DFT results

| formula | space group | system | theory | remark | apparent carrier density from the size of the mean Hall coefficient at 295 K [×10²² cm⁻³] | Hall mobility at 295 K per nm of mean free path [cm²/(V s)] |
|---|---|---|---|---|---|---|
| LaPd | Cmcm | DFT-r2SCAN optimised structure, a0 < c0 < b0 | r²SCAN + SOC + Boltzmann transport with a constant mean free path | the same calculation in r2SCAN missed its lab check | 8.82 | 0.572 |
| AgTe₃ | Im3̄m | r2SCAN-relaxed structure | HSE06 + Boltzmann transport with a constant mean free path | the same calculation in r2SCAN missed its lab check; without dispersion, so weakly bound layers or chains may lie too far apart; the lattice has imaginary phonons at 295 K in one or more functionals | 13.9 | 0.346 |